Ag2SnTe2S [Cmc21]
functional: r²SCAN+rVV10
calculated least direct gap: 0.26 eV
calculated band gap with spin-orbit coupling: 0.13 eV

RbBS3 [P21/c]
functional: r2SCAN
strongest infrared line: 610 cm-1
strongest infrared line's intensity: 411 km/mol
total infrared intensity: 928 km/mol
highest polar longitudinal frequency: 751 cm-1

Sr2Ag(BO3)2 [C2/m]
functional: r2SCAN
nearest neighbours (B–O): 1.35 Å
nearest neighbours (Ag–O): 2.14 Å
nearest neighbours (Sr–O): 2.51 Å

AgMo3O6(PO4)2 [P21/m]
functional: r²SCAN+U and HSE06
strongest infrared line: 1012 cm-1
strongest infrared line's intensity: 3129 km/mol
total infrared intensity: 21842 km/mol
highest polar longitudinal frequency: 1215 cm-1

C3H6LiO7P [P-1]
functional: r²SCAN+rVV10
remark: without LO-TO splitting
highest zone-center phonon: 3644 cm⁻¹

Mg2SiO4 [Cmc21], temperature: 600 K
functional: r2SCAN
frequency below which heat is carried (50%): 135 cm-1
frequency below which heat is carried (90%): 451 cm-1

Hf3AlN [Cmcm], at 600 K
functional: r2SCAN
frequency below which heat is carried (50%): 84 cm-1
frequency below which heat is carried (90%): 134 cm-1

Zr3Al4C6 [R-3m]
functional: r2SCAN
vibrational free energy (50 K): 79 meV/atom
vibrational free energy (100 K): 78 meV/atom
vibrational free energy (200 K): 73 meV/atom
vibrational free energy (298 K): 61 meV/atom
vibrational free energy (600 K): -9 meV/atom
vibrational free energy (1000 K): -155 meV/atom

CuIn2AsS2 [I-4m2], n-type conduction
functional: r²SCAN with spin–orbit coupling
remark: The undoped crystal's own electrons and holes change the coefficient by 10 μV/K or more up to 10¹⁸ per cm³ at 300 K, up to 10¹⁹ at 600 K and up to 10¹⁹ at 900 K, and the second set's often at heavier doping and lower temperature too. Those values hang on the overlap, and on giving electrons and holes the same relaxation time. r2SCAN can close a real gap. HSE06 gives these bands a gap of 0.63 eV
Seebeck coefficient at 900 K (doping 1e+18 per cm³): -57 μV/K
Seebeck coefficient at 900 K (doping 1e+19 per cm³): -69 μV/K
Seebeck coefficient at 900 K (doping 1e+20 per cm³): -73 μV/K

calcite-type AlBO3 [R-3c], electrons
functional: HSE06 with spin–orbit coupling
Seebeck coefficient at 900 K (doping 1e+18 per cm³): -685 μV/K
Seebeck coefficient at 900 K (doping 1e+19 per cm³): -487 μV/K
Seebeck coefficient at 900 K (doping 1e+20 per cm³): -292 μV/K
Seebeck coefficient at 900 K (doping 1e+21 per cm³): -119 μV/K

SrCu4TiO(PO4)4 [P4212]
functional: r²SCAN and HSE06
electronic permittivity: 3.16
ionic permittivity: 6.43
refractive index: 1.78
birefringence: 0.006
reflectance below the gap: 0.078
electronic polarisability: 31.8 Å³ per formula unit

Ba(OCN)I [Pnma], valence-band holes
functional: HSE06 with spin–orbit coupling
Seebeck coefficient at 600 K (doping 1e+18 per cm³): 696 μV/K
Seebeck coefficient at 600 K (doping 1e+19 per cm³): 497 μV/K
Seebeck coefficient at 600 K (doping 1e+20 per cm³): 300 μV/K
Seebeck coefficient at 600 K (doping 1e+21 per cm³): 109 μV/K

Ba2Ag2TeSeF2 [P4mm]
functional: r2SCAN
largest longitudinal e: 0.00 C/m²
largest longitudinal d: 1.4 pC/N
largest shear d: 1.7 pC/N
size of hydrostatic d: 0.4 pC/N
largest longitudinal g: 11.9 mV m/N
largest thickness coupling k2: 0.0 %

stannite Cu2HgGeS4
functional: r2SCAN
mean on site force constant (Cu): 59 N/m
mean on site force constant (Hg): 67 N/m
mean on site force constant (Ge): 224 N/m
mean on site force constant (S): 144 N/m

Cu2InAlSe2S2 [C2], temperature: 300 K
functional: r2SCAN
median free path (heat carriers): 180 nm
median speed (heat carriers): 2.5 km/s
median lifetime (heat carriers): 59 ps

KH2PO4 [P-1], n-type conduction
functional: r²SCAN with spin–orbit coupling
Seebeck coefficient at 300 K (doping 1e+18 per cm³): -410 μV/K
Seebeck coefficient at 300 K (doping 1e+19 per cm³): -218 μV/K
Seebeck coefficient at 300 K (doping 1e+20 per cm³): -71 μV/K